Computed values

| compound | space group | system | functional | remark | ionization potential [eV] | observed |
|---|---|---|---|---|---|---|
| SrSnS3 | Pnma | (010) surface, 3.9 Å film | GGA-PBE | - | 6.51 | - |
| HfC | P63mc | (10-10) surface, 9.8 Å film | r²SCAN | - | 3.43 | - |
| tetragonal ordered Cs₀.₆K₀.₄Cl | P4/mmm | (110) slab, 8.6 Å film | BLYP | - | 4.82 | - |
| GaGeTe | - | neutral Te vacancy in a sheet, 24-atom cell | GGA-PBEsol | doubtful | 4.74 | - |
| H₂Al₂SO₃ | - | sheet | r²SCAN | doubtful | 2.96 | - |
| trigonal MgCd₂Cl₆ | P-31m | sheet, 2 layers | revPBE+D3(BJ) | - | 8.01 | - |
| beta-Ga₂O₃ | - | (100) slab, 17.9 Å film | PBEsol+D3(BJ) | - | 7.07 | - |
| CuPt-type Ga₀.₅In₀.₅As | - | (11-20) slab, 8.3 Å film | HSE | - | 5.32 | - |
| Al5PAs4 | I-4m2 | (100) surface, 8.0 Å film | MS2 | - | 5.72 | - |
| CuAlTe2 | I-42d | (110) surface, 6.5 Å film | GGA-PBE | - | 5.14 | - |
| rock-salt AgCl | Fm-3m | (001) slab, 21.8 Å film | PBE0@PBE | - | 6.85 | AgCl (Fm-3m): ionisation energy 6 eV (photoemission threshold) |
| R8 Ge | - | (11-20) slab, 12.5 Å film, hydrogen-capped | DFT-LDA | - | 4.04 | - |